We ran PBEsol on MoTi3Si8 [C222, No. 21] and found that its density of states within about 0.4 eV of the Fermi level is 0.319 states/eV per atom.

When a neutral Cu interstitial in SnSi5Ge5C [Pm] (24-atom cell) is calculated with r²SCAN, the density of states within about 0.4 eV of the Fermi level is 0.131 states/eV per atom.

We ran PBEsol on the point defect As_P in TiCs2PCl [P-6m2, No. 187] (substituted fraction x = 1/7) and found that its density of states within about 0.4 eV of the Fermi level is 0.562 states/eV per atom, its spin polarisation near the Fermi level is 68.95 %, its net spin moment of the cell is 13.29 μB and its largest spin moment on one atom is 1.080 μB.

When Sn2Ni2CuAg3 [Amm2, No. 38] is calculated with PBEsol, the density of states within about 0.4 eV of the Fermi level is 0.490 states/eV per atom.

When the point defect Hf_Zr in MoZrN2 [P-6m2, No. 187] (25% Hf doping) is calculated with PBE, the density of states within about 0.4 eV of the Fermi level is 0.507 states/eV per atom.

We ran PBE on the point defect Ga_Mg in ordered Sc3Mg0.5Cd0.5C [Fm-3m, No. 225] (substituted fraction x = 1/4) (remark: doubtful) and found that its density of states within about 0.4 eV of the Fermi level is 0.867 states/eV per atom.

When PtTiS2Se2 [P-3m1, No. 164] is calculated with r2SCAN+rVV10, the density of states within about 0.4 eV of the Fermi level is 0.171 states/eV per atom.

When WMo2GeSi5 [Cm, No. 8] is calculated with LDA (VWN), the density of states within about 0.4 eV of the Fermi level is 0.149 states/eV per atom.